indium gallium zinc oxide (ZnInGaO4) (R3m, rhombohedral), Mg_i center, orientationally averaged, ordered configuration, +2 charge state, without scattering by free carriers by r²SCAN + T-matrix and Boltzmann transport (remark: this method missed its lab check on dopants that give free carriers; the defect's scattering is probably a little low; the real, disordered material conducts heat much less well) -> κ_L at room temperature with 1 × 10¹⁷ defects/cm³ 24.8 W/mK, κ_ph (T = 300 K, n_def = 1 × 10¹⁸ cm⁻³) 24.7 W/mK, lattice thermal conductivity κ_l (300 K, 1e19 defects/cm³) 23.8 W/mK, phonon thermal conductivity at room temperature and a defect density of 1 × 10²⁰ cm⁻³ 19.5 W/mK, phonon heat conductivity for 1 × 10²¹ defects per cubic centimeter at room temperature 11.6 W/mK
Zr5AgIn3 (P63/mcm), r2SCAN structure by r²SCAN + spin-orbit coupling -> ⟨v_F⟩ 2.91 ×10⁵ m/s
the gas-phase dissociative ionization e⁻ + GeCl3I → GeCl2I⁺ + Cl + 2 e⁻ by B2GP-PLYP-D3(BJ)//ωB97X-D3(BJ) (remark: not checked against measurements) -> 0 K thermochemical threshold energy 11.73 eV
aqueous Si-Sn scission with HF as the etching species (SiH2(OH)-SnH3 cluster for SiGeSn), 1 M etchant, 3 more waters treated explicitly, associative channel by ωB97M-V/SMD//B3LYP-D4 (remark: this method missed its lab check; the change with temperature is unreliable) -> largest free energy barrier at 80 °C measured from the reactants or any preceding minimum 65.8 kJ mol⁻¹, log10(k_Eyring/s⁻¹) per bond at 80 °C with 1 mol/L etchant 3.1
antipolar Pbca ZrO2 co-doped with 6.25% Sc on the cation sublattice and 3.12% F on the anion sublattice, zero pressure, one Zr30Sc2O62F2 SQS by HSE06 on r²SCAN+rVV10 geometries (remark: not checked against measurements) -> calculated electronic band gap (counting any defect levels) 5.47 eV
C interstitial in the (011) twin boundary of TiSi2 with the C54 structure, 1 solute atom per 1.13 nm², axes chosen with a < b < c by RPBE (remark: not checked against measurements; the fracture surfaces are metastable) -> change in ideal work of separation per segregant atom, Rice-Wang thermodynamic model, segregant remaining at its as-fractured site (negative if embrittling) -1.47 eV
zincblende Si0.5Ge0.5, Hg_Si center, ordered-alloy cell, N↑ − N↓ equivalent to 1 μB with defect charge -1 and 0 μB with defect charge -2 by HSE06 hybrid DFT (remark: the carrier changes its orbital on the way; such barriers missed their lab check, and real ones can be far lower) -> classical barrier to electron trapping by the defect in charge state -1, from configuration-coordinate curves 0.19 eV, Marcus electron-capture barrier, q = -1 0.26 eV, Marcus-theory energy barrier to hole capture, initial charge -2 0.53 eV
Si(100)(2×1) with 0.5 ML NH2 and 0.5 ML H paired on each dimer, with NH2 confined to one side of the row, surface N atom (bonded to H and Si, and to Hf of the adsorbate; level with the adsorbate-free surface's top heavy atom) beside the adsorbed product of the step N-H* + Hf(NEtMe)4 → N-Hf(NEtMe)3* + HNEtMe, coverage = 0.85/nm2 by HSE06 ΔSCF on r²SCAN+rVV10 geometries (remark: its lab check passed, but had no case like this; the product may have lower forms) -> N 1s binding energy (referenced to the vacuum level of the adsorbate-free surface, calibrated to one measured line) 400.88 eV
adsorbate layer of SiCl on CoSi2(111) with Si termination, simulation cell of 1.12 nm² in the surface plane by rev-vdW-DF2 (remark: not checked against measurements) -> mean energy of formation per adspecies at a surface density of 0.9 nm⁻², relative to SiH4(g), HCl(g) and H2(g) -1.47 eV, mean energy of formation per adspecies at a surface density of 5.4 nm⁻², relative to SiH4(g), HCl(g) and H2(g) -1.61 eV, mean energy of formation per adspecies at a surface density of 8.1 nm⁻², relative to SiH4(g), HCl(g) and H2(g) -1.59 eV, mean energy of formation per adspecies at a surface density of 9.9 nm⁻², relative to SiH4(g), HCl(g) and H2(g) -1.15 eV
Ba–Ir pair (neutral atoms, isolated), lowest electronic state found, head-on collision, vs. center-of-mass energy by scalar-relativistic CCSD(T) (remark: not checked against measurements; lacks spin-orbit coupling, which matters here) -> closest-approach distance at 1 eV 1.861 Å, closest-approach distance at 3 eV 1.802 Å, closest-approach distance at 10 eV 1.673 Å, closest-approach distance at 30 eV 1.496 Å, closest-approach distance at 100 eV 1.256 Å
Y-substituted Al0.67Sc0.33N in the layered hexagonal phase, kept flat, with Y at 8.33% cation-site occupancy, in-plane lattice fixed to that of wurtzite (0001) at -1% biaxial strain, one Al28Sc16Y4N48 special quasirandom structure by r2SCAN meta-GGA (remark: not checked against measurements) -> energy referenced to the wurtzite film 298.8 meV per formula unit
SiC (4H polytype, (000-1) face, H-covered), reaction SiH4(g) + H* → SiH3* + H2(g) (exchange with a surface group; the molecule's Si atom gives one of its own H atoms to the leaving group, and takes the surface's) at a surface C atom, periodic cell with a 0.98 nm² cross section by rev-vdW-DF2//r²SCAN+rVV10 (remark: not checked against measurements) -> energy change on reactant adsorption (adsorbed minus separated) -0.18 eV, overall reaction energy ΔE (isolated reactants → isolated products) -0.24 eV, reaction energy ΔE_r before product desorption, referenced to the separated reactants -0.30 eV, desorption energy of the gas-phase product 0.05 eV
monoclinic HfO2 (P21/c), interstitial Li, net spin 0 μB at charge +1 and 1 μB at charge 0 by r2SCAN meta-GGA (remark: one charge is never the lowest (negative U); the host also self-traps holes; such values missed their lab check) -> photoluminescence linewidth at 0 K for recombination of a valence-band hole with the defect in charge state 0 0.52 eV
uncovered (0001) face of ruthenium, Cl atom (in Cl3Ti; bonded to Ti, and to 2 Ru of the surface) of the adsorbed product of the step TiCl4 → TiCl3* + Cl*, coverage = 0.99/nm2 by PBEsol ΔSCF on r²SCAN+rVV10 geometries (remark: not checked against measurements; the product may have lower forms) -> Cl 2p3/2 core-level shift (CLS) from Cl bound to Ti in gas-phase TiCl4 after conversion to the vacuum scale by adding the adsorbate-free surface's work function -1.69 eV
sinoite (disilicon dinitride oxide), nearest-neighbor C_N–v_N pair, charge -1, spin 1/2, about C1 symmetry, nucleus: O with 2 Si at 1.62 to 1.64 Å, 1.64 Å from the atom with the most spin by HSE06 hybrid DFT -> PAW-sphere p spin population of the atom 0.029 electrons
splitting of the silicon model compound SiF3-SiH3 at the Si-Si bond by the OH⁻ anion in water, 1 M etchant, 3 more waters treated explicitly, associative channel by LC-ωPBE-D3(BJ)/SMD//B3LYP-D4 (remark: this method missed its lab check) -> Gibbs free energy of the reactant complex relative to the separated reactants at 25 °C 44.6 kJ mol⁻¹, free-energy difference at 25 °C (first intermediate, an adduct, minus separated reactants) 16.5 kJ mol⁻¹, Gibbs free energy change from the separated reactants to the second intermediate, an adduct, at 25 °C -69.8 kJ mol⁻¹, Gibbs energy of the third transition state relative to the separated reactants (Si-Si breaks, 25 °C) 21.8 kJ/mol, G(Int3) − G(separated reactants) at 25 °C (Int3: bond cleaved, new group on the centre) 3.2 kJ mol⁻¹, Gibbs free energy of the fourth transition state (2 H transfers) relative to the separated reactants at 25 °C 7.6 kJ mol⁻¹
w-Al0.67Sc0.33N:La with La at 16.7% of cation sites, (0001) epitaxial film, -2% biaxial strain, alloy modeled by one Al24Sc16La8N48 SQS by DFT-LDA (remark: not checked against measurements) -> a-axis lattice constant 3.324 Å, lattice constant c 5.206 Å
CH3C(CH3)NCCHN on the mixed aluminum/cobalt-terminated CoAl (110) surface by rev-vdW-DF2 (remark: this method missed its lab check) -> energy of formation from CH4(g), NH3(g) and H2(g) 4.56 eV
the reaction Zn(C2H5)2* + MoF6* → Zn(C2H5)2F* + MoF5* on Mo(110) by harmonic transition-state theory on rev-vdW-DF2 (remark: this method missed its lab check on barriers; a bond is so stretched that an adsorbate may be little more than its pieces; the path may rise further; only an estimate, as no saddle converged; further bonds break past the saddle) -> log10 of the reverse rate constant in s⁻¹ at 300 °C, per site at unit coverages -3.0
slab model of the tetragonal ZrO2 (110) surface (P42/nmc, free-standing, 6 cation layers), indexing cell: 3.6 × 3.6 × 5.2 Å, surface substitution: O → 2 F, count on each face: 2 per 26 Å² cell by r²SCAN+rVV10 (remark: not checked against measurements; it may have no barrier to the lower form; only metastable; the k-mesh can miss a band edge) -> ionisation energy I measured to the upper of the slab's two vacuum levels 8.07 eV, IP (surface with the lower vacuum level) 7.95 eV, electron affinity (EA) at the higher-vacuum-level face 3.45 eV, E_vac − E_CBM on the side where the vacuum level is lower 3.33 eV, calculated electronic band gap (counting any surface states) 4.61 eV
nickel disilicide (NiSi2) (Fm-3m, cubic), off-center N on Si's site by r²SCAN + defect scattering theory (remark: not checked against measurements; the real crystal may never be dilute in its defects; a host atom left its site as it relaxed) -> dρ_0/dc (c → 0) 28.7 μΩ cm per at.%
amorphous In-Ga-Zn oxide (In:Ga:Zn = 10:1:1), O atom (bonded to 4 In; 3.28 Å from the defect) at an O vacancy holding one H (charge -1; as H on metal; the missing O was bonded to 3 In; nearest metals In at 2.1 Å, In at 2.2 Å, In at 2.4 Å, Ga at 2.9 Å and In at 3.5 Å) by LAK on r²SCAN geometries (remark: such values missed their lab check; a learned potential made the glass; it may ionize in a larger cell; metals trap two of the electrons, and in HSE06 such forms are almost never as stable as charge +1; includes a lasting rearrangement of the glass) -> electric quadrupole coupling constant C_Q of the O-17 nucleus 2.90 MHz
gaseous CoO2, name: cobalt dioxide by binary-encounter-Bethe (BEB) theory on Hartree-Fock orbitals with an ωB97M-V threshold (remark: not checked against measurements; its ionization threshold is unsure; Hartree-Fock's electronic state may differ from DFT's; a ground state's spin is unsure; spin-contaminated) -> electron collisional ionisation rate coefficient in a Maxwellian plasma with kT_e = 2 eV 4.7e-17 m³/s, electron collisional ionisation rate coefficient in a Maxwellian plasma with kT_e = 3 eV 5.1e-16 m³/s, electron collisional ionisation rate coefficient in a Maxwellian plasma with kT_e = 5 eV 4.3e-15 m³/s, electron collisional ionisation rate coefficient in a Maxwellian plasma with kT_e = 10 eV 2.7e-14 m³/s
rutile magnesium fluoride (P42/mnm, tetragonal), C_F center by r2SCAN meta-GGA (remark: the spin is unsure) -> unpaired-electron count n_unp at a net charge of +3 0.0, unpaired-electron count n_unp at a net charge of +2 1, unpaired-electron count n_unp at a net charge of +1 2, unpaired-electron count n_unp at a net charge of 0 3, unpaired-electron count n_unp at a net charge of -1 2, unpaired-electron count n_unp at a net charge of -2 1
the reaction Al(EtCp)(CH3)* → Al(EtCp)* + CH3* on Al/Ir-terminated IrAl(110) by RPBE//rev-vdW-DF2 (remark: this method puts whole depositions too far uphill) -> reaction energy with each species adsorbed separately -0.18 eV
diamond (carbon), Hf_C center, with 1 × 10²⁰ cm⁻³ of charge-neutral defects by PBEsol (partly with r²SCAN force constants) + T-matrix and Boltzmann transport (remark: the same calculation in r2SCAN missed its lab check; from a small supercell, whose images affect the defect strongly) -> average rate of phonon scattering by defects at 4 THz 500 ns⁻¹, average rate of phonon scattering by defects at 6 THz 670 ns⁻¹, average rate of phonon scattering by defects at 8 THz 82 ns⁻¹, average rate of phonon scattering by defects at 12 THz 76 ns⁻¹, average rate of phonon scattering by defects at 16 THz 160 ns⁻¹, average rate of phonon scattering by defects at 24 THz 150 ns⁻¹
body-centered cubic niobium, Mn_Nb center by r2SCAN meta-GGA -> local moment of the impurity atom 3.4 μ_B, defect-induced magnetic moment change ΔM 1.8 μ_B
T′-La2O4Pd, r2SCAN lattice parameters and atomic positions by r²SCAN + spin-orbit coupling (remark: it has a gap, or nearly one, in some functional, so may be no metal) -> ⟨v_F⟩ 4.19 ×10⁵ m/s
nickel monoaluminide (NiAl) (Pm-3m, cubic), free-standing 1.21 nm thick (110) film, thickness 6 ML, temperature 300 K, current direction [001], resolved by atomic-sphere weights by r2SCAN meta-GGA -> proportion of the total ballistic conductance G_bal on the Al and Ni atoms of plane 1 from the top 18.7 %, proportion of the total ballistic conductance G_bal on the Al and Ni atoms of plane 2 from the top 14.7 %, proportion of the total ballistic conductance G_bal on the Al and Ni atoms of plane 3 from the top 16.6 %
reaction of SiCl3-Cl with F⁻ in water that breaks the Si–Cl bond, 1 M etchant, 3 more waters treated explicitly, associative channel by r²SCAN-D4/SMD//B3LYP-D4 (remark: this method missed its lab check; rough, as its top isn't a saddle) -> largest free energy barrier at 25 °C measured from the reactants or any preceding minimum 39.7 kJ mol⁻¹, log10(k_Eyring/s⁻¹) per bond at 25 °C with 1 mol/L etchant 5.8
gas-phase dissociative ionization e⁻ + IrCp(CO)(CNMe) → IrCp(CNMe) + CO⁺ + 2 e⁻, CNMe: methyl isocyanide by ωB97M-V//ωB97X-D3(BJ) (remark: not checked against measurements; a ground state's spin is unsure) -> 0 K thermochemical threshold energy 17.04 eV
w-AlN:Lu with Lu at 33.3% of cation sites, (0001) epitaxial film, biaxial strain of +3%, alloy modelled by one Al32Lu16N48 SQS, spatially uniform P reversal passing through hexagonal BN-like layers by r2SCAN meta-GGA (remark: the same calculation in r2SCAN+rVV10 missed its lab check; real films switch at far lower fields) -> intrinsic coercive field from the maximum slope of the switching path, forward 17.6 MV/cm, intrinsic coercive field from the maximum slope of the switching path, backward 17.7 MV/cm